Calculated properties

According to PBEsol, Pt substituting for Co (site 4 of 4) in TiTaNb2Co8 in P3m1 (1 in 24) has a substitution energy of -0.3 eV.
According to r2SCAN, Sc substituting for In in InAl2BN4 in P-42m (1 in 8) has a substitution energy of -3.2 eV.